Crystal, Symmetry, Theory, net magnetic moment μ [μ_B/atom]
orthorhombic CsGaH4, Pnma, GGA-PBEsol, 0.00